Formula & Symmetry & Case & Method & Result \\
\hline
tetragonal AlBe2CuTe4(110) surface & P-42m & - & HSE06, with the vacuum from r²SCAN+rVV10 & ionization energy (HSE06) 5.42 eV; depth of the HSE06 conduction band minimum below the vacuum level 3.44 eV \\
chalcopyrite CuBSe2(110) surface & - & - & HSE06, with the vacuum from r²SCAN+rVV10 & ionization energy (HSE06) 5.37 eV; hybrid-functional (HSE06) electron affinity at the most stable facet 3.01 eV \\
tetragonal LaTlOF2(001) surface & P4/nmm & - & HSE06, with the vacuum from r²SCAN+rVV10 & ionization energy (HSE06) 5.41 eV; depth of the HSE06 conduction band minimum below the vacuum level 1.88 eV \\
Bi(IO3)2Br & C2 & (10-1) surface, against: InP & HSE06, with the vacuum from r²SCAN+rVV10 & ionization energy (HSE06) 7.65 eV; depth of the HSE06 conduction band minimum below the vacuum level 3.98 eV \\